DFT results

Task: estimate the r²SCAN+rVV10 result for t-ZrO2:Y (P42/nmc) with 6.25% Y on the cation sublattice and 1.56% charge-compensating V_O on the O sublattice (clamped to the polar phase's (111) plane at +2% biaxial strain, in its own lowest orientation, one quasi-random Zr30Y2O63 cell) (remark: not checked against measurements; the tetragonal cell is distorted, and is tetragonal only on average).
Answer: mean optical permittivity 4.96

Task: estimate the r²SCAN+rVV10 result for polar orthorhombic (Pca21) Hf0.5Zr0.5O2 with Al on 12.5% of the cation sites and compensating vacancies on 3.12% of the O sites ((001) film at 0% biaxial strain, one quasi-random Hf14Zr14Al4O62 cell) (remark: not checked against measurements; a more distorted form of the stress-free polar phase is lower).
Answer: mean optical permittivity 4.68

Task: estimate the PBEsol result for polar o-phase HfO2 with Zr on 50% of cation sites, the dopants occupying neighbouring cation planes one after another, perpendicular to the Pca2_1 c axis (stress-free, Hf16Zr16O64 cell) (remark: not checked against measurements).
Answer: mean optical permittivity 5.33

Q: What does r2SCAN give for monoclinic (P21/c) ZrO2 with Si on 6.25% of the cation sites (clamped to the polar phase's (111) plane at -1% biaxial strain, in its own lowest orientation, one quasi-random Zr30Si2O64 cell) (remark: not checked against measurements; the monoclinic phase is strongly distorted)?
A: The mean optical permittivity is 4.74.

Task: estimate the r2SCAN result for Pca2₁ Hf0.5Zr0.5O2 with 12.5% Sn on the cation sites (stress-free, one quasi-random Hf14Zr14Sn4O64 cell) (remark: not checked against measurements).
Answer: mean optical permittivity 4.82

Q: What does r2SCAN give for polar orthorhombic (Pca21) ZrO2 with Mg on 3.12% of the cation sites and W on 3.12% of the cation sites (stress-free, one quasi-random Zr30MgWO64 cell) (remark: not checked against measurements)?
A: The mean optical permittivity is 5.05.

Q: What does LDA give for monoclinic ZrO2, space group P21/c, doped with lutetium (6.25% of cation sites) and containing 1.56% compensating oxygen vacancies (stress-free, one quasi-random Zr30Lu2O63 cell) (remark: not checked against measurements)?
A: The mean optical permittivity is 5.21.

Task: estimate the r2SCAN result for polar orthorhombic (Pca21) Hf0.5Zr0.5O2 with C on 3.12% of the cation sites (stress-free, one quasi-random Zr16Hf15CO64 cell) (remark: not checked against measurements).
Answer: mean optical permittivity 4.80

Task: estimate the r2SCAN result for polar orthorhombic (Pca21) ZrO2 with Sc on 3.12% of the cation sites and F on 1.56% of the anion sites (stress-free, one quasi-random Zr31ScO63F cell) (remark: not checked against measurements).
Answer: mean optical permittivity 4.99

Task: estimate the r2SCAN result for polar orthorhombic (Pca21) ZrO2 with Co on 9.38% of the cation sites and compensating vacancies on 4.69% of the O sites (stress-free, one quasi-random Zr29Co3O61 cell) (remark: not checked against measurements).
Answer: mean optical permittivity 4.98

Task: estimate the LDA result for t-HfO2:Sc (P42/nmc) with 6.25% Sc on the cation sublattice and 1.56% charge-compensating V_O on the O sublattice (clamped to the polar phase's (111) plane at +3% biaxial strain, in its own lowest orientation, one quasi-random Hf30Sc2O63 cell) (remark: not checked against measurements; the tetragonal cell is distorted, and is tetragonal only on average).
Answer: mean optical permittivity 5.06

Task: estimate the HSE06 result for tetragonal (P42/nmc) ZrO2 with Y on 6.25% of the cation sites, Ce on 3.12% of the cation sites and compensating vacancies on 1.56% of the O sites (stress-free, one quasi-random Zr29Y2CeO63 cell) (remark: not checked against measurements).
Answer: mean optical permittivity 4.70

Q: What does r²SCAN+rVV10 give for polar orthorhombic (Pca21) HfO2 with Y on 6.25% of the cation sites and Ta on 6.25% of the cation sites (stress-free, one quasi-random Hf28Y2Ta2O64 cell) (remark: not checked against measurements)?
A: The mean optical permittivity is 4.76.

Q: What does HSE06 give for tetragonal (P42/nmc) ZrO2 with Sn on 6.25% of the cation sites and uncompensated vacancies on 1.56% of the O sites (stress-free, one quasi-random Zr30Sn2O63 cell) (remark: not checked against measurements; the tetragonal cell is distorted, and is tetragonal only on average)?
A: The mean optical permittivity is 4.76.

Q: What does r2SCAN give for tetragonal (P42/nmc) ZrO2 with Y on 3.12% of the cation sites and Nb on 3.12% of the cation sites (stress-free, one quasi-random Zr30YNbO64 cell) (remark: not checked against measurements)?
A: The mean optical permittivity is 5.08.

Task: estimate the LDA result for monoclinic (P21/c) Hf0.5Zr0.5O2 with Al on 6.25% of the cation sites, Gd on 6.25% of the cation sites and compensating vacancies on 3.12% of the O sites (stress-free, one quasi-random Hf14Zr14Al2Gd2O62 cell) (remark: not checked against measurements; a more distorted form of the stress-free monoclinic phase is lower).
Answer: mean optical permittivity 4.95

Task: estimate the r2SCAN result for polar orthorhombic (Pca21) ZrO2 with La on 3.12% of the cation sites and Nb on 3.12% of the cation sites (stress-free, one quasi-random Zr30LaNbO64 cell) (remark: not checked against measurements).
Answer: mean optical permittivity 5.07

Task: estimate the LDA result for polar orthorhombic (Pca21) HfO2 with Si on 3.12% of the cation sites and Ti on 3.12% of the cation sites (stress-free, one quasi-random Hf30SiTiO64 cell) (remark: not checked against measurements).
Answer: mean optical permittivity 5.20

Task: estimate the r2SCAN result for t-HfO2:La (P42/nmc) with 6.25% La on the cation sublattice and 1.56% charge-compensating V_O on the O sublattice (clamped to the polar phase's (111) plane at +1% biaxial strain, in its own lowest orientation, one quasi-random Hf30La2O63 cell) (remark: not checked against measurements; the tetragonal cell is distorted, and is tetragonal only on average).
Answer: mean optical permittivity 4.67

Q: What does HSE06 give for Sn-doped t-ZrO2 (P42/nmc) with 6.25% cation substitution and 3.12% of O sites vacant, the vacancies left uncompensated (stress-free, one quasi-random Zr30Sn2O62 cell) (remark: not checked against measurements)?
A: The mean optical permittivity is 4.88.

Task: estimate the LDA result for ZrO2 with the monoclinic P21/c structure and dual cation substitution by Al (12.5%) and W (6.25%) (stress-free, one quasi-random Zr26Al4W2O64 cell) (remark: not checked against measurements).
Answer: mean optical permittivity 5.24

Task: estimate the r²SCAN+rVV10 result for t-Hf0.5Zr0.5O2:Ca (P42/nmc) with 3.12% Ca on the cation sublattice and 1.56% charge-compensating V_O on the O sublattice (clamped to the polar phase's (001) plane at -1% biaxial strain, in its own lowest orientation, one quasi-random Zr16Hf15CaO63 cell) (remark: not checked against measurements).
Answer: mean optical permittivity 4.88

Q: What does r²SCAN+rVV10 give for monoclinic (P21/c) HfO2 with La on 12.5% and Ce on 6.25% of cation sites and compensating vacancies on 3.12% of O sites (stress-free, one quasi-random Hf26La4Ce2O62 cell) (remark: not checked against measurements)?
A: The mean optical permittivity is 4.69.

Task: estimate the LDA result for yttrium- and germanium-doped Pca2_1 ZrO2 with the two dopants on 12.5% and 6.25% of the cation sites respectively and 3.12% of the O sites vacant for charge compensation (stress-free, one quasi-random Zr26Y4Ge2O62 cell) (remark: not checked against measurements; the polar phase is strongly distorted).
Answer: mean optical permittivity 5.23